Task: estimate the HSE06 hybrid DFT result for a Pd dopant on an Al site in w-AlN (charge 0, spin 3/2, about C3v symmetry, nucleus: Al with 4 N at 1.89 to 1.91 Å, 4.98 Å from the atom with the most spin) (remark: the isotropic part lacks core polarization).
Answer: principal ²⁷Al hyperfine value (smallest in size) 1.24 MHz, principal ²⁷Al hyperfine value (middle in size) 1.24 MHz and principal ²⁷Al hyperfine value (largest in size) 2.34 MHz

Task: estimate the HSE06 hybrid DFT result for C on Al's site next to Ga on Al's site in alpha-Al2O3 [R-3c] (charge +2, spin 1/2, about C1 symmetry, nucleus: Al with 6 O at 1.86 to 2.02 Å, 2.02 Å from the atom with the most spin) (remark: the isotropic part lacks core polarization).
Answer: principal ²⁷Al hyperfine value (smallest in size) -8.46 MHz, principal ²⁷Al hyperfine value (middle in size) -11.1 MHz and principal ²⁷Al hyperfine value (largest in size) -11.3 MHz